DFT results

the (010) orthorhombic CaYCu₂Ga₄ surface (space group Amm2, #38) (t_film = 10.6 Å) was studied in HSE06 hybrid DFT, where its E_vac − EF equals 3.89 eV.
tetragonal tetratantalum hafnium pentacarbide (space group I4/m, #87) was studied in DFT (PBEsol), where its V/N equals 11.2 Å³ per atom.
A (001) thin film of MgY₂Se₃ (slab thickness of about 9 Å, indexed in the ordered cell, Y atoms nearest the surface replaced with Dy) was studied in DFT (PBEsol), where its E_vac − EF equals 2.35 eV.
Within DFT (PBEsol), the (11-20) surface of Pb3SnS3Se (space group R3m) (10.4 Å film) (remark: doubtful: the cell's symmetry or starting geometry may have kept it from a lower structure) is found to have a CBM depth below vacuum of 3.86 eV.
Substitutional F on the O site (next to 1 Fe) in orthorhombic K₂NaFeO₃ (space group Cmme, #67) (1/12 substitution) was studied in r²SCAN+rVV10, where its total magnetization of the cell equals 1 μB and its maximum site-projected spin moment equals 3.671 μB.
Within r2SCAN meta-GGA, Cd8SeTe7 (space group Pmm2) is found to have a V/N of 34.4 Å³ per atom.
Within HSE06 hybrid DFT, a (11-20) thin film of Pt₂PdTe₆ (t_film ≈ 10 Å, surface ∥ parent {10-10}_hex, Se replacing the outermost Te) is found to have an E_vac − EF of 5.54 eV.
Within DFT (PBEsol), rhombohedral Ti₂NbTa₂C₅ (space group R-3m, #166) is found to have a DOS near EF (about ±0.4 eV) of 0.296 states/eV per atom.
The (11-20) surface of CoNi4Cu3 (space group P3m1) (6.2 Å film) was studied in r2SCAN meta-GGA, where its DOS near EF (about ±0.2 eV) equals 0.866 states/eV per atom, its spin polarization P close to the Fermi level equals -70.49 % and its maximum site-projected spin moment equals 2.095 μB.
Within r2SCAN meta-GGA, the (110) orthorhombic ordered Cd₀.₇₅Zn₀.₂₅Te surface (space group Pmc2₁, #26) (t_film = 8.6 Å) is found to have an ionization potential (IP) of 5.54 eV.
Mn substituting for Ru in RuCoCu2 (space group P4/mmm) (1 in 9) was studied in r2SCAN meta-GGA, where its lattice parameter a equals 2.510 Å, its unit-cell edge length c equals 7.669 Å, its mean distance between the dopant and its 12 nearest neighbours equals 2.612 Å and its relative variation of the volume per atom equals -0.557 %.
Within HSE06 hybrid DFT, substitutional N on the O site (next to 1 Co) in orthorhombic Sr₄TiCoO₈ (space group Cmmm, #65) (1/16 substitution) is found to have a calculated widest band gap in the vicinity of the Fermi level of 2.354 eV, a calculated highest occupied to lowest unoccupied eigenvalue gap of 2.354 eV, a total magnetization of the cell of 3 μB and a maximum site-projected spin moment of 1.069 μB.
Within rVV10, substitutional O on the N site (site 1 of 9) in triclinic BiN₉ (space group P-1, #2) (1/36 substitution) is found to have an energy of substitution of -0.47 eV.
Within HSE06 hybrid DFT, substitutional Ge on the As site in orthorhombic ZnSnPAs (space group I2₁2₁2₁, #24) (1/8 substitution) is found to have a calculated highest occupied to lowest unoccupied eigenvalue gap of 0.000 eV.
A neutral vacant Zn site (5-fold site) in tetragonal Sr₂PtZn₃Ge₄ (space group P-4m2, #115) (periodic cell with 30 atoms) was studied in HISS, where its DOS near EF (about ±0.4 eV) equals 0.311 states/eV per atom.
Within HSE06 hybrid DFT, the (110) tetragonal ordered Mg₀.₇₅Zn₀.₂₅Au surface (space group P4/mmm, #123) (t_film = 6.9 Å) (remark: doubtful: it includes the strain energy of another functional's geometry) is found to have a surface energy per unit area of 0.85 J m-2.
the (11-20) hexagonal sodium peroxide surface (space group P6₃/mmc, #194) (t_film = 5.5 Å) was studied in HISS (remark: doubtful: it includes the strain energy of another functional's geometry), where its surface energy per unit area equals 0.78 J m-2.
Within DFT-LDA, the (010) orthorhombic Zr₄Co surface (space group Ibam, #72) (t_film = 12.6 Å) (remark: doubtful: it includes the strain energy of another functional's geometry) is found to have a surface energy per unit area of 1.76 J m-2.
Within r²SCAN+SOC, substitutional Sn on the Zn site in ilmenite-type zinc metagermanate (space group R-3, #148) (1/8 substitution) is found to have an energy of substitution of 3.13 eV.
A two-dimensional (2D) nanosheet of monoclinic PbSnSSe (space group Pm, #6) (1 ML) was studied in GAM (remark: doubtful), where its CBM depth below vacuum equals 3.80 eV.
Substitutional Ga on the Sn site in trigonal La₃Pd₂NiSn₃ (space group P31m, #157) (1/9 substitution) was studied in r2SCAN meta-GGA, where its DOS near EF (about ±0.4 eV) equals 0.363 states/eV per atom.
Within HLE16, triclinic Fe₂Ge₈As₃P₅ (space group P1, #1) is found to have an optical absorption threshold at 10 per micron of 1.405 eV, a power reflection coefficient at 589 nm of 49.08 %, an index of refraction n for 589 nm light of 5.115, an index of refraction n for 193 nm light of 1.296 and an extinction coefficient at 193 nm of 2.819.
Within SOGGA, a neutral Te-on-Pb antisite in monoclinic PbCdSn₂Te₄ (space group P2/m, #10) (relative to the pure elements, supercell of 32 atoms) (remark: doubtful: it includes the strain energy of another functional's geometry) is found to have a formation energy of 1.14 eV.
Within DFT (PBEsol), orthorhombic WMo₂NbC₄ (space group Imm2, #44) is found to have a V/N of 10.5 Å³ per atom.
the (110) monoclinic copper antimony disulfide surface (space group C2/c, #15) (t_film = 9.8 Å) was studied in DFT (PBEsol), where its CBM depth below vacuum equals 4.56 eV. In experiments on CuSbS2 (phase not stated), the electron affinity is 3.43 eV (measured ionisation energy minus 300 K indirect gap, XPS and optical absorption).
Within DD-PBE0, Bi substituting for Sn in SnWO5 (space group C2) (1 in 4) (remark: doubtful: a hybrid seldom loses a moment, so this one has probably kept a false state from its start) is found to have a calculated widest band gap in the vicinity of the Fermi level of 1.302 eV, a calculated highest occupied to lowest unoccupied eigenvalue gap of 0.000 eV, a total magnetization of the cell of 0.000 μB and a maximum site-projected spin moment of 0.000 μB.
trigonal GaAlSeS (space group P3m1, #156) was studied in HSE06+D3, where its calculated VBM–CBM gap equals 2.26 eV.
Within rev-vdW-DF2, a neutral Sb-on-S antisite (site 3 of 3) in trigonal SbS (space group P-3m1, #164) (supercell of 36 atoms, under antimony-rich conditions) is found to have a formation energy of 0.98 eV.
Within N12, substitutional W on the Mo site in hexagonal HfZrMoN₃ (space group P6₃mc, #186) (1/8 substitution) is found to have a DOS near EF (about ±0.4 eV) of 0.474 states/eV per atom.
Within DFT (PBEsol), B substituting for C (site 6 of 6) in GeSiC3 (space group Cm) (1 in 18) is found to have an energy of substitution of -2.23 eV.
Within vdW-DF2, substitutional Ru on the Ta site in beta-lithium orthotantalate (1/4 substitution) is found to have a total magnetization of the cell of 3.001 μB and a maximum site-projected spin moment of 1.918 μB.
Within vdW-DF-cx, orthorhombic SrCaSe₂S₂ (space group Pnc2, #30) is found to have an orientationally averaged effective hole mass (harmonic average) of 0.474 m_e and an enthalpy of mixing ΔH_mix from the P4/nbm end members SrCaSe₄ and SrCaS₄ of 21.36 meV/atom.